## tetragonal RuCo2CuAl4 (space group P4/mmm, no. 123), Ni_Co center (site 1 of 2), 1 in 8
HSE06 results
D(E) averaged from about 0.4 eV below to about 0.4 eV above EF: 0.191 states/eV per atom

## monoclinic SrSnGeO5 (space group C2/c, no. 15), neutral H_i center, 32-atom cell
PBEsol results
largest displacement of a host atom: 0.405 Å

## rhombohedral La2Sc (space group R32, no. 155), (10-10) surface plane, 5.3 Å film
HSE12s+SOC results
electron work function: 3.0 eV

## cubic NbWMo2 (space group F-43m, no. 216), (110) surface plane, 4.5 Å film
r2SCAN results
theoretical band gap Eg: 0.0 eV

## cubic Fr2TlRhF6 (space group Fm-3m, no. 225)
r2SCAN results
theoretical smallest valence-to-conduction band gap at the same k-point: 2.532 eV

## rhombohedral Sc8As3Te4S (space group R-3m, no. 166), neutral H_i center, 32-atom cell
HSE03 results
D(E) averaged from about 0.4 eV below to about 0.4 eV above EF: 0.365 states/eV per atom

## hexagonal Mg3Pt3Al2 (space group P6_3/mcm, no. 193), Sn_Al center, 1 in 8
HSE06 results
D(E) averaged from about 0.4 eV below to about 0.4 eV above EF: 0.301 states/eV per atom

## W2MoS4Te2, neutral Te_S center (site 4 of 4) in a sheet, 27-atom cell
LDA results
remark: doubtful
electron affinity χ: 3.6 eV

## monoclinic Y2LuScO6 (space group P2_1/c, no. 14)
PBEsol results
remark: without LO-TO splitting
highest phonon wavenumber at q = 0 (without LO–TO splitting): 660 cm-1

## tetragonal La2PdGa10 (space group I4/mmm, no. 139)
WC results
theoretical band gap Eg: 0.0 eV

## BaMgAg2In (space group I-4m2), Cs substituting for Ba, 1 in 5
r2SCAN+SOC results
remark: doubtful: it includes the strain energy of another functional's geometry
substitution energy: 1.7 eV

## PbCd3S4 (space group Pm), As substituting for S (next to 3 Cd), 1 in 16
r2SCAN+rVV10 results
total spin magnetic moment of the cell: 1 μB
highest spin magnetic moment among all atomic sites: 0.287 μB

## monoclinic Pd8SbSe2 (space group C2/m, no. 12), (100) surface plane, 20.9 Å film
r2SCAN+SOC results
theoretical band gap Eg: 0.0 eV

## NbCoSi (space group P4/nmm)
PBEsol results
D(E) averaged from about 0.2 eV below to about 0.2 eV above EF: 0.461 states/eV per atom

## rhombohedral Y4Ag2ZnAl (space group R-3m, no. 166), (10-10) surface plane, 5.8 Å film
r2SCAN+SOC results
theoretical band gap Eg: 0.0 eV

## Rb2GeClBr3 (space group Immm), (100) surface, 12.9 Å film
HSE06 results
ionization energy: 5.2 eV